Formula; Space group; Method; Result
Ca₂Sc₂CBi₂; I4/mmm; r²SCAN; "Vzz(Ca) -2.62 ×10²¹ V/m²; EFG asymmetry parameter η at the Ca site 0.00; Ca NQCC (absolute value) 2.59 MHz; max. NQR freq. (Ca) 0.554 MHz; Vzz(Sc) -11.9 ×10²¹ V/m²; EFG asymmetry parameter η at the Sc site 0.06"
Ca2Si8PoO20; I422; r²SCAN; "Vzz(Ca) -5.48 ×10²¹ V/m²; EFG asymmetry parameter η at the Ca site 0.70; Ca NQCC (absolute value) 5.41 MHz; max. NQR freq. (Ca) 1.10 MHz; Vzz(Si) -3.02 ×10²¹ V/m²; EFG asymmetry parameter η at the Si site 0.51"